First-principles data

vdW-DF3-opt1 gives PS2 (P-3m1) a V/N of 17.8 Å^3/atom.
r²SCAN gives the (010) surface of SrPtIn (Pnma) (6.8 Å film) a density of states N(E) averaged over approximately EF ± 0.2 eV of 0.478 states/eV per atom.
AM05 predicts that LaCo2 (P6/mmm) has a density of states N(E) averaged over approximately EF ± 0.2 eV of 1.036 states/eV per atom, an average band velocity magnitude at EF of 2.053 10⁵ m/s, a spin polarisation near the Fermi level of -63.63 % and a max. atomic spin moment ms of 0.730 μB.
r²SCAN+SOC predicts that v_Pt^{0} (site 1 of 5) in RuPt14Pd (P4/mmm) (32-atom cell) has a density of states N(E) averaged over approximately EF ± 0.4 eV of 1.304 states/eV per atom.
r²SCAN+rVV10 predicts that CrSb3Se6S2 (C2/m) has a V/N of 24.7 Å^3/atom.
r²SCAN+D4 predicts that a sheet of CaFAt (P4/nmm) (3 layers) has an ionisation energy of 6.02 eV.
r²SCAN predicts that Te_Se in LaPd4Se2 (P42/mnm) (1 in 8) has a lattice constant a of 7.856 Å, a c-axis lattice parameter of 4.210 Å, a mean distance between the dopant and its 6 nearest neighbours of 2.678 Å and a ΔV_atom/V_atom of 1.472 %.
r²SCAN+SOC gives Mo_Ti in Ti3Ir2In3 (P-62m) (1 in 9) a density of states N(E) averaged over approximately EF ± 0.4 eV of 0.468 states/eV per atom.
r²SCAN predicts that the (11-20) facet of InGaTe (P3m1) (10.4 Å film) has a mean NN distance of 2.845 Å, a separation of the film's two opposite outermost atomic planes of 8.608 Å and a minimum atomic pair distance r_min of 2.781 Å.
HSE06 predicts that the (100) facet of CaMg2Cu4 (I4/mmm) (16.4 Å film) has a density of states N(E) averaged over approximately EF ± 0.2 eV of 0.329 states/eV per atom.
AM05 gives FrKScAgCl6 (F-43m) (remark: doubtful: it includes the strain energy of another functional's geometry) an energy of mixing ΔE_mix (reference states: Fr2ScAgCl6 and K2ScAgCl6, both in space group Fm-3m) of 2.096 meV/atom.
MGGAC gives the (110) facet of Nb2WMo (F-43m) (6.8 Å film) a vacuum work function of 4.77 eV.
BEEF-vdW gives a two-dimensional crystal of Ag2WSe4 an electron affinity (EA) of 4.19 eV.
rVV10 predicts that Te_S (site 1 of 2) in SnPt3S4Se4 (P-3m1) (1 in 16) has a ΔE_sub of 0.30 eV.
r²SCAN+SOC gives the (10-10) surface of HfAu2Al (P63/mmc) (11.4 Å film) (remark: doubtful: it includes the strain energy of another functional's geometry) a γ_surf of 1.88 J m⁻².
r²SCAN predicts that the (100) facet of Pt8Ge (I4/mmm) (16.5 Å film) has a vacuum work function of 5.12 eV.